bare W(110), HfCl4 adsorbed on a full inhibitor layer of butanethiol (bound by BuSH → C4H9* + S* + ½ H2; 2.7 per nm²), 1.48 nm² cell
functional: r2SCAN+rVV10
nearest-neighbour distance from the molecule's Hf to inhibitor H: 2.91 Å
precursor Hf height above the top non-hydrogen atom of the undisturbed layer: 1.3 Å
net Bader charge of the adsorbed molecule: -0.02 e